Computed values

Q: What does rSCAN give for FeIn₁₂Os₃ in Amm2 (remark: doubtful: it includes the strain energy of another functional's geometry)?
A: The energy relative to the composition-weighted average of OsIn₃ and FeIn₃ in their P42/mnm forms is 2.952 meV atom⁻¹.

Task: estimate the WC result for FeOsIn6 in Pmn21 (remark: doubtful: it includes the strain energy of another functional's geometry).
Answer: energy relative to the composition-weighted average of OsIn₃ and FeIn₃ in their P42/mnm forms 2.460 meV atom⁻¹